{"compound": "InAl4P4As", "space_group": "R3m", "system": "(11-20) surface, 7.9 Å film", "method": "PET-OMAD-S+D3(BJ) (machine-learned potential)", "E_surf [J m⁻²]": 1.1}
{"compound": "In5AsSb4", "space_group": "Imm2", "system": "(010) surface, 11.4 Å film", "method": "PET-OMat-S+D3(BJ) (machine-learned potential)", "E_surf [J m⁻²]": 0.6}
{"compound": "AgPd2Sb(1 1 0) slab", "space_group": "Fm-3m", "system": "9.1 Å thick film", "method": "DFT-HSE06", "remark": "doubtful: it includes the strain energy of another functional's geometry", "E_surf [J m⁻²]": 0.8}
{"compound": "AgInLaSr(1 1 0) slab", "space_group": "F-43m", "system": "11.0 Å thick film", "method": "SevenNet-l3i5 (machine-learned potential)", "E_surf [J m⁻²]": 0.4}
{"compound": "AlAu2CaGa(1 0 0) slab", "space_group": "P4/nmm", "system": "8.6 Å thick film", "method": "r2SCAN+SOC", "E_surf [J m⁻²]": 1.0}
{"compound": "CNTi2W2(1 0 0) slab", "space_group": "I-4m2", "system": "4.2 Å thick film", "method": "PET-OMAD-S (machine-learned potential)", "E_surf [J m⁻²]": 2.3}
{"compound": "Se3Ti2(10-11) slab", "space_group": "R-3c", "system": "5.2 Å thick film", "method": "DFT-r2SCAN", "E_surf [J m⁻²]": 0.5}
{"compound": "Ga2BN3", "space_group": "Imm2", "system": "(100) surface, 8.8 Å film", "method": "PET-OMat-S (machine-learned potential)", "E_surf [J m⁻²]": 1.3}